| Crystal | Symmetry | Functional | Formation energy [eV/atom] |
|---|---|---|---|
| Mg2CdSnZn4O8 | #1 | SevenNet-l3i5 (machine-learned potential) | -1.6 |